Calculated properties

| Compound | Symmetry | Case | Method | Remark | Result |
|---|---|---|---|---|---|
| hexagonal UReB<sub>3</sub> | P6<sub>3</sub>/mmc, No. 194 | +2.4% uniaxial strain parallel to [11-20] | GGA-PBEsol | without LO-TO splitting | top zone-centre optical mode 939 cm⁻¹ |
| rhombohedral PdCo<sub>2</sub>Sn<sub>4</sub> | R-3m, No. 166 | - | PET-OMat-S (machine-learned potential) | - | mean atomic volume 19.3 Å³/atom |